Simulation summary

r²SCAN+U gives GdBiFe2O6 (Pmc21) a largest atom-resolved magnetic moment of 6.86 Bohr magnetons, a magnetisation μ$_{0M}$ of 0.00 T and a magnetic energy difference ΔE = E$_{other}$ − E$_{FM}$ (lowest-energy other order) of -138 meV per magnetic atom.
r2SCAN gives BiCuF6 (P1) a largest atom-resolved magnetic moment of 1.20 Bohr magnetons, a magnetisation μ$_{0M}$ of 0.00 T and a magnetic energy difference ΔE = E$_{other}$ − E$_{FM}$ (lowest-energy other order) of -8 meV per magnetic atom.
r2SCAN gives K$_2$ReF$_6$ (P$\bar{3}$m1) a largest atom-resolved magnetic moment of 1.47 Bohr magnetons, a magnetisation μ$_{0M}$ of 0.00 T and a magnetic energy difference ΔE = E$_{other}$ − E$_{FM}$ (lowest-energy other order) of -2 meV per magnetic atom.
PBE predicts that CrO(OH) (Pmn2$_1$) has a largest atom-resolved magnetic moment of 2.31 Bohr magnetons, a magnetisation μ$_{0M}$ of 0.00 T and a magnetic energy difference ΔE = E$_{other}$ − E$_{FM}$ (lowest-energy other order) of -29.6 meV per magnetic atom.